With r2SCAN+rVV10, we obtain for amorphous Si71B20Al9 oxynitride with 20% N (remark: a learned potential made the glass) a harmonic heat capacity (500 K) of 1.01 J/(g K) and a harmonic heat capacity (600 K) of 1.08 J/(g K).

Calculations on amorphous (In2O3)0.439(HfO2)0.403(WO3)0.158 with r²SCAN (remark: a learned potential made the glass) yield a static dielectric constant of 17.070.

Calculations on amorphous Ge24As14Sb6Te56 with r2SCAN with HSE06's shift (remark: a learned potential made the glass) yield a refractive index at 1550 nm of 4.223.

With r2SCAN+rVV10, we obtain for amorphous Pb46Bi39W15 oxide (remark: a learned potential made the glass; this method failed its lab check; its conductivities tend to be low) a Allen-Feldman thermal conductivity (100 K) of 0.223 W/(m K), a Allen-Feldman thermal conductivity (150 K) of 0.280 W/(m K), a Allen-Feldman thermal conductivity (200 K) of 0.320 W/(m K), a Allen-Feldman thermal conductivity (250 K) of 0.348 W/(m K), a Allen-Feldman thermal conductivity (400 K) of 0.389 W/(m K) and a Allen-Feldman thermal conductivity (500 K) of 0.402 W/(m K).

With r2SCAN with HSE06's shift, we obtain for amorphous Si0.85Sr0.15O0.537N0.876 (remark: a learned potential made the glass) a calculated Tauc gap of 4.855 eV and a refractive index at 633 nm of 1.862.

Calculations on amorphous Co71P17Nb12 with r²SCAN (remark: a learned potential made the glass) yield a harmonic heat capacity (100 K) of 0.225 J/(g K), a harmonic heat capacity (150 K) of 0.306 J/(g K), a harmonic heat capacity (200 K) of 0.349 J/(g K), a harmonic heat capacity (250 K) of 0.374 J/(g K), a harmonic heat capacity (300 K) of 0.389 J/(g K) and a harmonic heat capacity (400 K) of 0.405 J/(g K).

With r2SCAN+rVV10, we obtain for amorphous Ge5Te79Se16 (remark: a learned potential made the glass; this method failed its lab check; its conductivities tend to be low) a Allen-Feldman thermal conductivity (100 K) of 0.128 W/(m K), a Allen-Feldman thermal conductivity (150 K) of 0.132 W/(m K), a Allen-Feldman thermal conductivity (200 K) of 0.133 W/(m K), a Allen-Feldman thermal conductivity (250 K) of 0.134 W/(m K), a Allen-Feldman thermal conductivity (400 K) of 0.135 W/(m K) and a Allen-Feldman thermal conductivity (500 K) of 0.135 W/(m K).

With HSE06, we obtain for a substitutional boron impurity at the hafnium site (BHf) in amorphous Hf33.33O66.67 (at.%) (site-averaged) (remark: this method missed its lab check; a learned potential made the glass; only 3 of 6 sites gave a value) a vertical level above valence band (charge 0 to -1) of 2.79 eV and a vertical level below conduction band (charge 0 to -1) of 2.75 eV.